| formula | space group | functional | volume [Å³/atom] |
|---|---|---|---|
| Sr$_{3}$Sn$_{2}$As$_{4}$ | No. 15 | r2SCAN+rVV10 | 30.3 |
| Co3(AsO4)2·8H2O | C2/m | r2SCAN+U+rVV10 | 8.2 |
| LaAg$_{7}$Zn$_{5}$ | No. 44 | r²SCAN | 17.5 |
| Ba(H$_{2}$S)(SH)$_{2}$ | No. 26 | r2SCAN+rVV10 | 18.8 |